Calculated properties

When a Zn atom (bonded to 2 O at 2.00 to 2.15 Å and 1 Al at 2.77 Å; 1.2 Å from the defect's centre; 0.6 Å into the amorphous InGaZn4O7 from the interface) at an O vacancy (charge 0; 0.1 Å into the amorphous Al2O3 from the interface) in a stack of a-Al2O3-coated a-InGaZn4O7 is calculated with HSE06 ΔSCF (remark: atoms' shifts narrowly missed their lab check; one small model of the interface; includes a wider rearrangement of the stack), the Zn 2p core-level shift relative to the same atom in the defect-free structure is -0.22 eV. When an In vacancy near the interface of Al2O3 on an In-terminated InP(001) surface (interface 1, upper (001) surface of InP, cation-terminated, adjoining Al2O3: site 1.2 Å within InP, bonded to 2 O + 2 P) is calculated with HISS (remark: one site in one model; the defect moves or rebonds away from this site; the same calculation in HSE06 missed its lab check), the disproportionation energy U_eff for 2 D^q → D^(q+1) + D^(q−1), q = -1 is 0.52 eV. We ran HSE06-D3//r2SCAN+rVV10 on SF6 on hydroxylated monoclinic HfO2(001) with 7.6 bridging OH per nm² (molecular adsorption, coverage 0.95 nm⁻²) (remark: not checked against measurements) and found that its adsorption energy, defined as E(adsorbate/surface) − E(surface) − E(free adsorbate) is -0.32 eV. When the Ta(CH3O)4N(a) → Ta(CH3O)4(a) + N(a) step on an ε-TaN(10-11) slab terminated by N is calculated with harmonic transition-state theory on rev-vdW-DF2 (remark: this method missed its lab check on barriers; the saddle has no imaginary mode on a rigid slab; the barrier may be too low, as DFT didn't follow the whole path), the log10 of the forward rate constant in s⁻¹ at 200 °C is 5.2, the log10 of the forward rate constant in s⁻¹ at 300 °C is 6.5, the log10 of the forward rate constant in s⁻¹ at 400 °C is 7.5 and the log10 of the backward rate constant in site⁻¹ s⁻¹ at 300 °C and unit coverages is 5.6. We ran r2SCAN on a Zn atom (bonded to 4 O at 1.97 to 2.10 Å) in amorphous Ga-Zn oxide (Ga:Zn = 1:2) (defect-free, quenched sample 7) (remark: such values missed their lab check; a learned potential made the glass) and found that its ⁶⁷Zn NQCC (C_Q) is 44.8 MHz and its asymmetry η_Q of the quadrupole coupling tensor is 0.35. We ran r2SCAN on a free-standing 0.45 nm thick (100) film of TaC (space group Fm-3m) (2 atomic layers) (remark: not checked against measurements) and found that its excess energy with respect to bulk at 0 K is 0.565 eV/atom and its surface excess energy based on nominal area at 0 K is 1.81 J m⁻². When the band of the O-H stretch of hydrogen-bonded OH bonded to Si (the 2nd highest in wavenumber of 3 such; one mode per cell) at the reacting site after the step O-H* + SiMe3(NC4H8) → O-SiMe2(NC4H8)* + CH4 on amorphous SiO2 surface carrying 4.1 × 10¹⁴ OH/cm² (cell area 1.5 nm²) is calculated with r2SCAN+rVV10 (remark: one small patch, and a learned potential made the glass; the product may have lower forms), the mean length of the bonds involved in the stretch is 0.983 Å, the longitudinal interatomic force constant (Cartesian IFC) of the bond is 39.3 eV/Å² and the H-bond contact distance between H and O is 1.66 Å. We ran one-shot HSE06 on r2SCAN+rVV10 orbitals and geometries on a substrate-free ZrO2 film 6 cation layers thick, cut parallel to the (010) plane of the monoclinic P21/c crystal (surface loading of 2 H2O for every 27 Å² of each face) (remark: not checked against measurements; sensitive to the arrangement of H; the k-mesh can miss a band edge) and found that its E_vac − E_VBM averaged over both surfaces is 6.88 eV and its electron affinity referenced to the mean vacuum level of the two surfaces is 1.43 eV. We ran r2SCAN on an interstitial La solute atom in hydrogenated amorphous silicon carbonitride SiCN:H (21% H) (charge state 0, ground-state site in each structural model, averaged over models) (remark: the glass is a bond-switching model; the guest binds to a flaw of the glass in some cells) and found that its Bader partial charge of lanthanum is 1.81 e and its total magnetic moment is 1 μB. We ran PBEsol on the band of the bend of OH bonded to two Al and Hf (the higher in wavenumber of 2 such; 2 modes per cell) at the reacting site before the step O-H* + O-Hf(OH)3* → (O)2Hf(OH)2* + H2O (earlier: HfCl4 binds at O-H and loses Cl as HCl, then H2O replaces the grafted group's Cl with OH, releasing HCl (three times)) on hydroxylated α-Al2O3(0001) surface with 15.3 bridging OH groups per nm² (cell area 1.4 nm²) (remark: not checked against measurements) and found that its I_IR per cell (E ⊥ surface) is 74 km/mol. When the reaction CH3CH2I* → CH2CH2I* + H* on Ir(111) precovered with 1.9 (MeCp) per nm² (1.61 nm² cell) is calculated with optB88-vdW//rev-vdW-DF2 (remark: the same calculation in rev-vdW-DF2 missed its lab check on clean surfaces' barriers; further bonds break past the saddle), the forward activation barrier from the adsorbed reactant is 0.49 eV and the reverse E_a relative to isolated adsorbed products is 0.44 eV. When an O atom (bonded to 2 In and 1 Zn; to 3 In and 1 Zn without the defect; 1.45 Å from the defect) at interstitial H (charge +1; as a hydroxyl; nearest metals In at 2.5 Å, Ga at 2.6 Å, Zn at 2.6 Å, In at 2.6 Å and In at 2.7 Å) in non-crystalline In–Ga–Zn oxide with [In]:[Ga]:[Zn] = 3:1:1 is calculated with HSE06 on r2SCAN geometries (remark: such values missed their lab check; a learned potential made the glass), the ¹⁷O quadrupolar coupling constant C_Q is 3.34 MHz. When Zn at the Σ3 (110) twist grain boundary in bcc Mo (1.19 solute atoms per nm²) is calculated with PBEsol (remark: the same calculation in r2SCAN missed its lab check), the most negative segregation energy among the sites, from the most stable site in bulk Mo (negative = attractive) is -0.12 eV. We ran r2SCAN+rVV10 with HSE06 band edges on Ru substituting for Pb in galena (PbS) (space group Fm-3m, #225) (remark: a charge may not be stable; this method missed its lab check) and found that its upper limit of the stable charge-state range is 3 e. When an extra Ag atom in amorphous Ni60Nb40 (relaxed from the largest voids, mean over sites) is calculated with PBEsol on r2SCAN geometries (remark: not checked against measurements; a learned potential made the glass; other atoms move most in some hops), the transition-state solution energy for the easiest hop, relative to bulk silver is 3.06 eV. We ran PBEsol on Br_i migration in alpha-quartz GeO2 (space group P3_121, #152) (path: the lowest for long-range travel along one line, charge -1) (remark: a rival form or path lies close; not checked against measurements) and found that its ΔP_min, lowest principal value of the transition-state elastic dipole tensor less the orientational average of the ground-state one (P > 0 for expansion) is -1.1 eV, its intermediate principal value of the saddle-point elastic dipole tensor relative to the orientation-averaged ground state (positive = expansive) is 1.2 eV and its maximum eigenvalue of the elastic dipole difference P_saddle − ⟨P_gs⟩, with ⟨ ⟩ the average over orientations (positive = expansive) is 5.1 eV.